Calculated properties

F on O's site next to Li on Ga's site in β-Ga2O3 (C2/m) (charge +1, spin 1, on the Ga site with 4 O at a mean 1.84 Å and the O site with 3 Ga at a mean 1.91 Å, about Cs symmetry, nucleus: F with 1 Li at 1.88 Å and 2 Ga at 2.04 Å, part of the defect, 3.02 Å from the atom with the most spin) was studied in r²SCAN on HSE06 geometries (remark: in a test radical the isotropic part was over 25% off the all-electron value), where its a_iso(¹⁹F) equals -1.90 MHz and its ¹⁹F axial hyperfine parameter (A∥ − a_iso)/2 equals 3.58 MHz.

F on O's site next to Ti on Hf's site in HfSiO4 (I41/amd) (charge 0, spin 1/2, about Cs symmetry, nucleus: F with 1 Si at 1.65 Å and 1 Hf at 2.23 Å, part of the defect, 2.77 Å from the atom with the most spin) was studied in PBEsol on HSE06 geometries (remark: in a test radical the isotropic part was over 25% off the all-electron value), where its a_iso(¹⁹F) equals 165 MHz and its ¹⁹F axial hyperfine parameter (A∥ − a_iso)/2 equals 15.2 MHz.